Q: What does r2SCAN meta-GGA give for Ag2AuSn4 [C2/m] ((001) in-plane biaxial strain of -1.5%)?
A: The maximum first-shell Au–neighbour separation r_max is 2.984 Å and the lattice strain Δd/d_0 of the (001) planes is 1.758 %.